binary-encounter-Bethe (BEB) theory on G0W0 levels//ωB97X-D3(BJ) run on gaseous IrH(PF3)4, name: hydridotetrakis(trifluorophosphine)iridium (remark: not checked against measurements) finished: electron-impact total ionization cross section (TICS) at 10 eV = 0.152 Å², electron-impact total ionization cross section (TICS) at 12 eV = 0.720 Å², electron-impact total ionization cross section (TICS) at 15 eV = 2.10 Å², electron-impact total ionization cross section (TICS) at 20 eV = 5.90 Å², electron-impact total ionization cross section (TICS) at 30 eV = 14.9 Å², electron-impact total ionization cross section (TICS) at 50 eV = 24.2 Å²
r²SCAN ΔSCF on r²SCAN+rVV10 geometries run on bare Ge(100), with buckled dimers (p(2×2)), Cl atom (in Cl3Ti; bonded to Ti; Cl-Ti 2.19 Å) of the adsorbed product of the step TiCl4 → TiCl3* + Cl*, coverage 0.78 per nm² (remark: not checked against measurements; the product may have lower forms; less sure, as electrons probably drifted into a level that the hole pulls down) finished: Cl 2p3/2 binding energy shift relative to Cl bonded to Ti in gas-phase TiCl₄ = -2.14 eV, final-state effect on the Cl 2p3/2 core-electron binding energy shift from Cl bonded to Ti in gaseous TiCl₄ = -2.03 eV
r²SCAN ΔSCF on r²SCAN+rVV10 geometries run on bare wurtzite ZnO(10-10), F atom (in FN; bonded to N) of reacted NF3 (split into FN (on O) and 2 × F (on Zn)), coverage 0.75 per nm² (remark: its lab check passed, but had no case like this; other products may be lower; less sure, as electrons probably drifted into a level that the hole pulls down) finished: F 1s core-level binding energy (CLBE, from the surface's pre-adsorption vacuum level, aligned to one measured peak) = 690.59 eV
rev-vdW-DF2 run on subsurface interstitial S under the W(100) surface, 1.2 S atoms/nm², most stable site 2.15 to 4.3 Å deep (remark: a host atom moved far off its site) finished: largest atomic displacement in the host lattice = 1.46 Å, lattice distortion energy of the host = 3.78 eV
r²SCAN+rVV10 run on O-adsorbed GaAs(110) (θ = 26.6 O/nm², initially adsorbate-free surface), reaction O(g) → O(surface), 1.35 nm² surface cell (remark: this method missed its lab check on metals; a rebuilt layer, which a real surface needn't reach) finished: mean energy change of the reaction on going from zero to this coverage = -5.29 eV
HSE06 ΔSCF on r²SCAN+rVV10 geometries run on bare (001) surface of monoclinic HfO₂, F atom (bonded to 2 Hf of the surface; F-surface Hf 2.11 to 2.12 Å) of reacted hexafluorobutadiene (split into C4F4 (on Hf and O) and 2 × F (on Hf)), areal coverage of 0.95 per square nanometer (remark: not checked against measurements; the surface is metastable, as it has a lower form; other products may be lower) finished: F 1s binding energy shift with respect to the F–C (1.35 Å) F of the free C₄F₆ molecule = -3.09 eV
BEEF-vdW on rev-vdW-DF2 geometries run on clean (110) facet of RuAl, ordered monolayer of the sulfonic acid C8H18O3S (R-SO3H → RSO3* + ½ H2, R = octyl) (remark: not checked against measurements; r2SCAN+rVV10's magnetism here may be an artefact; a small difference, which magnifies errors) finished: reaction energy per additional molecule as coverage goes from 3.19 to 3.99 nm⁻² (negative if favourable) = -2.4 eV
ωB97M-V/SMD//B3LYP-D4 run on Si-Si scission by HF₂⁻(aq) (Si model cluster: SiH(SiH₃)₂-SiH₃), explicit solvation by 6 further H2O, 1 mol dm⁻³ etchant, by an associative mechanism (remark: this method missed its lab check) finished: electronic energy of the pre-reaction complex with respect to the separated reactants = -18.7 kJ mol⁻¹, TS1 electronic energy relative to the free reactants (Si-F bond forms) = 34.5 kJ mol⁻¹, electronic energy of intermediate 1 (adduct) referenced to the infinitely separated reactants = 24.5 kJ mol⁻¹, electronic energy of the second intermediate (bond cleaved, new group on the central atom) relative to the separated reactants = 67.1 kJ mol⁻¹, E_rel of TS3 (2 H transfers, electronic energy, zero at isolated reactants) = 82.7 kJ mol⁻¹, electronic energy of the product complex relative to the isolated reactants = -84.9 kJ mol⁻¹
RPBE//rev-vdW-DF2 run on N₂H₄(ads) → 2 NH₂(ads) on Ru(101̄5) with 8.9 preadsorbed O atoms per nm², surface cell area 1.35 nm² (remark: the layer rearranges into a higher form than its reference, and a lower one may exist; the search may have missed a lower arrangement of the layer; any barrier to entering the layer is left out) finished: transition-state energy relative to the gas-phase reactant = -0.54 eV
r²SCAN run on aluminum nitride (AlN) (#186), brittle cleavage parallel to the (101̄4) crystallographic plane, wurtzite, cleavage between layers 0.38 Å apart, Al/Al terminations finished: rigid-body separation energy E_sep at a crack opening of 0.15 Å = 0.222 J/m², rigid-body separation energy E_sep at a crack opening of 0.3 Å = 0.760 J/m², rigid-body separation energy E_sep at a crack opening of 0.45 Å = 1.468 J/m², rigid-body separation energy E_sep at a crack opening of 0.6 Å = 2.251 J/m², rigid-body separation energy E_sep at a crack opening of 0.8 Å = 3.302 J/m², rigid-body separation energy E_sep at a crack opening of 1.05 Å = 4.506 J/m²
LDA on r²SCAN+rVV10 geometries run on a free-standing (001) film of 6 cation layers cut from polar orthorhombic (Pca21) ZrO2, polar axis c, at -1.5% biaxial strain, with 1 × (OH⁻ added on the positive face and H⁺ added on the negative face) per 26 Å² cell (remark: not checked against measurements; rough, as the bare film leaves this phase) finished: reaction energy ΔE per +/− charge pair deposited on the surfaces of the adsorbate-free slab, with H₂O as reactant (negative if downhill) = -1.344 eV
TASK on r²SCAN+rVV10 geometries run on ferroelectric Pca2_1 Hf₀.₅Zr₀.₅O₂(001) film sandwiched between Ti-terminated TiN(111) electrodes under short-circuit conditions, 8 cation planes thick, ordered alloy, rock-salt TiN strained to fit the film, abrupt single-domain model, polarization counted from cubic fluorite, with Hf in place of all the outermost cations at its top interface, polarized toward the top interface (remark: not checked against measurements) finished: Ez in the film (+z along the out-of-plane polarization) = 0.2 MV/cm
r²SCAN on r²SCAN+rVV10 geometries run on amorphous silicon oxycarbide with 9% C and no H (modelled as Si42C10O64), reaction Si-O + CH3OH → Si-OCH3 + H-O of one molecule with one Si-O bond, at one 1.68 Å bond picked for a low product, with the attacked Si bonded to 3 O and 1 C, and the leaving O to 2 Si at an angle of 125° to the bond (remark: not checked against measurements; the glass is a bond-switching model) finished: energy of the unreacted molecule adjacent to the bond vs. the isolated molecule and guest-free glass = -0.26 eV
TASK run on a Ge vacancy near the interface of GeO2 on Ge(001), 2.1 Å into the Ge from interface 1, at a site bonded to 4 Ge (remark: one site in one model; the defect moves or rebonds away from this site; includes a wider rearrangement of the stack; not converged with the cell's size; the same calculation in HSE06 missed its lab check) finished: effective U for charge state -1 = 0.20 eV, effective U for charge state -2 = 1.06 eV
r²SCAN run on amorphous In-Ga-Zn oxide (In:Ga:Zn = 2:3:1), Ga atom (bonded to 4 O at 1.82 to 1.88 Å) (the lower in coupling of 2 such), defect-free, quenched sample 8 (remark: such values missed their lab check; a learned potential made the glass) finished: ⁷¹Ga quadrupolar coupling constant C_Q = -15.4 MHz, electric field gradient asymmetry parameter = 0.80
HSE06 (relaxed in HSE06) + transition-state theory with r²SCAN prefactors run on two hydrogen atoms substituting for one oxygen atom in a low-density amorphous InGaZnO₄ model (4.75 g/cm³), avg. over sites (remark: a learned potential made the glass; not checked against measurements; a larger cell would probably lower r2SCAN's barrier at some sites) finished: log10 of the rate per second for two metal-bound H converting to H₂, lowest-barrier path, charge 0, at 100 °C = -5.3, log10 of the rate per second for two metal-bound H converting to H₂, lowest-barrier path, charge 0, at 250 °C = 0.0, log10 of the rate per second for two metal-bound H converting to H₂, lowest-barrier path, charge 0, at 400 °C = 3.0